First-principles data

| Crystal | Symmetry | System | Functional | Remark | Net spin moment of the cell [μB] | Largest spin moment on one atom [μB] |
|---|---|---|---|---|---|---|
| Co3 O6 Y1 | C2/m, #12 | Mn replacing Co (site 1 of 2), substituted fraction x = 1/9 | PBEsol | - | 2 | 2.020 |
| wolframite indium niobate | - | Cu replacing In, 25% Cu substitution | TASK | - | 2 | 0.995 |
| F1 H3 K4 | Pm-3m, #221 | neutral H vacancy, 32-site supercell | PBEsol | - | 1 | 0.011 |
| Al4 C1 N2 O1 | I-42m, #121 | neutral C vacancy, 40-site supercell | r²SCAN+D4 | - | 2 | 0.069 |
| MgCN2 | P63/mmc | Au substituting for Mg, 1 in 18 | r²SCAN | - | 1 | 0.425 |
| wurtzite indium phosphide | P63mc, #186 | Nb replacing In, substituted fraction x = 1/18 | r²SCAN+rVV10 | - | 2 | 1.152 |
| chalcopyrite copper aluminum diselenide | - | Pd replacing Al, substituted fraction x = 1/10 | r²SCAN+D3(BJ)-ATM | doubtful: the moment doesn't fit the electron count, so bands are partly filled on this k-mesh | 1.254 | 0.447 |
| Al1 Ca1 F6 In1 | P312, #149 | Cu replacing Ca, substituted fraction x = 1/6 | r²SCAN | - | 1 | 0.779 |
| calcium orthovanadate (Ca3V2O8) | C2/m, #12 | Pd replacing Ca (site 1 of 2), substituted fraction x = 1/12 | PBEsol | - | 2 | 1.203 |
| gurimite (barium orthovanadate) | - | Er replacing vanadium, substituted fraction x = 1/8 | PBEsol | - | 5 | 3.120 |
| Mo2 S1 Te3 | P3m1, #156 | neutral O interstitial, 36-site supercell | HSE06 | doubtful | 0.500 | 0.077 |
| CsCoC4O4 | I-4 | neutral Co vacancy, 40-atom cell | MS1 | - | 1.002 | 0.063 |
| zirconium triselenide (ZrSe3) | P21/m, #11 | Co replacing Se (site 2 of 3), substituted fraction x = 1/24 | DSH | - | 3 | 2.701 |
| O6 Ti2 V1 | P42/mnm, #136 | neutral Ti-on-vanadium antisite, 36-site supercell | r²SCAN | - | 3 | 0.937 |
| C2 Mg1 O6 Sn1 | R-3, #148 | Al replacing C, substituted fraction x = 1/14 | r²SCAN | - | 1 | 0.065 |
| Cs2SnBr2Cl4 | I4/mmm | Te substituting for Br, 1 in 8 | r²SCAN+D3(BJ) | - | 1 | 0.442 |